Computed values

Compound & Space group & Case & Theory & Remark & Result \\
\hline
MgCd2STe2 & Imm2 & - & DFT-PBE & - & harmonic mean of the directional hole effective masses 0.255 m0; Hill shear modulus 14.15 GPa; isotropic Young's modulus in the Voigt–Reuss–Hill (VRH) scheme 37.97 GPa; ν$_{VRH}$ 0.342; polycrystalline longitudinal sound velocity 3.539 km s⁻¹ \\
Zn2HfPbO6 & R3 & - & rSCAN & doubtful & harmonic mean of the directional hole effective masses 3.200 m0 \\
tetragonal Al$_2$InN$_5$Sc$_2$ & I4/mmm, #139 & +1% uniaxial strain along [001] & DFT-PBEsol & doubtful & harmonic mean of the directional hole effective masses 0.321 m0 \\
CaHfO3 & Pm-3m & on the lattice of CaTiO3 & DFT-PBEsol & - & harmonic mean of the directional hole effective masses 0.526 m0 \\
tetragonal BrClInK & P4mm, #99 & - & DFT-PBE & - & harmonic mean of the directional hole effective masses 1.127 m0 \\
orthorhombic ordered Sn$_{0.25}$Si$_{0.75}$O$_2$ & Cmmm, #65 & +1.12% shear strain between [010] and [001] & DFT-PBEsol & - & harmonic mean of the directional hole effective masses 1.335 m0; strain-induced change in total energy 0.431 meV/atom; shear stress σ$_s$ 1.375 GPa \\
Sc2AlN3 & R3 & - & DFT-PBEsol & - & harmonic mean of the directional hole effective masses 0.450 m0 \\
trigonal Al$_3$Ga$_2$N$_6$Y & P3m1, #156 & +1% biaxial strain in the (11-20) plane & DFT-PBE & doubtful & harmonic mean of the directional hole effective masses 0.559 m0 \\
tetragonal N$_2$SrTi & P4/nmm, #129 & at 20 GPa & DFT-r2SCAN & - & harmonic mean of the directional hole effective masses 0.360 m0 \\
W2Mo2Se5Te3 & P3m1 & +2.4% shear strain between [11-20] and [1-100] & DFT (LDA) & doubtful: the gap is so narrow that the bands may be inverted & harmonic mean of the directional hole effective masses 1.191 m0 \\
monoclinic NaPS$_3$ & C2/m, #12 & - & DFT-PBE & doubtful & harmonic mean of the directional hole effective masses 1.409 m0 \\
Hf2ZrTiO8 & I-42m & -1% uniaxial strain along [110] & DFT-r2SCAN & - & harmonic mean of the directional hole effective masses 1.670 m0; strain-induced change in total energy -0.293 meV/atom; uniaxial tensile stress (negative in compression) 0.668 GPa \\
TiGeN2O & Cc & +1.5% shear strain between [001] and [100] & DFT-PBE & - & harmonic mean of the directional hole effective masses 1.978 m0; strain-induced change in total energy 0.268 meV/atom; shear stress σ$_s$ 0.366 GPa \\
tetragonal MgO$_6$Sn$_5$ & P4mm, #99 & - & PBE+D3(BJ) & - & harmonic mean of the directional hole effective masses 1.300 m0 \\
Pb5STe4 & I4/mmm & at 2 GPa & DFT-PBE & - & harmonic mean of the directional hole effective masses 0.124 m0 \\
AlGaIn2O6 & P-6m2, hexagonal & - & DFT-PBEsol & doubtful & harmonic mean of the directional hole effective masses 1.820 m0 \\
2H-Si$_{0.5}$Ge$_{0.5}$ & - & - & SCAN & - & harmonic mean of the directional hole effective masses 0.190 m0 \\
brownmillerite In$_2$O$_5$Sr$_2$ & Ima2, #46 & - & DFT-PBEsol & doubtful & harmonic mean of the directional hole effective masses 0.756 m0 \\
monoclinic AlGaHfMoO$_8$ & Cm, #8 & +2.4% biaxial strain in the (010) plane & GLLB-SC & doubtful & harmonic mean of the directional hole effective masses 7.144 m0 \\
monoclinic Sb$_2$S$_3$ (antimony(III) sulfide) & C2/m, #12 & -4.5% uniaxial strain along [100], other dimensions held & PBE+D3(BJ) & doubtful & harmonic mean of the directional hole effective masses 0.305 m0 \\
rhombohedral Cl$_2$F$_3$Li$_5$ & R$\bar{3}$m, #166 & - & rev-vdW-DF2 & - & harmonic mean of the directional hole effective masses 0.863 m0 \\
monoclinic La$_4$O$_8$PdZn & C2/m, #12 & - & DFT-PBE & doubtful: the gap is so narrow that the bands may be inverted & harmonic mean of the directional hole effective masses 1.536 m0 \\
HgZn2S3 & P3m1 & +1% biaxial strain in the (0001) plane & DFT-r2SCAN & - & harmonic mean of the directional hole effective masses 0.444 m0; strain-induced change in total energy 1.587 meV/atom; half-trace of the in-plane stress tensor (compression negative) 1.163 GPa \\
monoclinic TiCl$_4$ (titanic chloride) & P2/c, #13 & on the lattice of HfCl4 & DFT-PBE & doubtful & harmonic mean of the directional hole effective masses 3.148 m0 \\
trigonal KAgCl$_2$ (potassium dichloroargentate(I)) & P$\bar{3}$m1, #164 & on the lattice of RbAgCl2 & DFT-PBE & - & harmonic mean of the directional hole effective masses 1.675 m0 \\
monoclinic Al$_2$N$_6$Sc$_3$Y & C2, #5 & -1% biaxial strain in the (001) plane & DFT-PBE & - & harmonic mean of the directional hole effective masses 0.421 m0; strain-induced change in total energy 3.316 meV/atom; half-trace of the in-plane stress tensor (compression negative) -4.830 GPa \\
trigonal LaO$_6$ScY$_2$ & P3m1, #156 & - & DFT-PBEsol & doubtful & harmonic mean of the directional hole effective masses 1.422 m0 \\
tetragonal ordered In$_{0.6}$Al$_{0.4}$P & I$\bar{4}$m2, #119 & +1% biaxial strain in the (001) plane & DFT-PBEsol & - & harmonic mean of the directional hole effective masses 0.232 m0; strain-induced change in total energy 1.419 meV/atom; half-trace of the in-plane stress tensor (compression negative) 0.981 GPa \\
monoclinic Cu$_2$InO$_4$Sc & C2/m, #12 & -1% biaxial strain in the (001) plane & GLLB-SC & doubtful & harmonic mean of the directional hole effective masses 3.021 m0 \\
cubic CaGeO$_6$Ti$_2$ & Fm$\bar{3}$m, #225 & - & optB88-vdW & doubtful & harmonic mean of the directional hole effective masses 1.288 m0 \\
tetragonal ordered Hf$_{0.75}$Ti$_{0.25}$O$_2$ & P$\bar{4}$m2, #115 & - & DFT-r2SCAN & doubtful & harmonic mean of the directional hole effective masses 1.229 m0 \\
ScGa2AlO6 & R3 & +2.4% uniaxial strain along [0001] & DFT-PBEsol & - & harmonic mean of the directional hole effective masses 2.090 m0; strain-induced change in total energy 4.383 meV/atom; uniaxial tensile stress (negative in compression) 6.235 GPa \\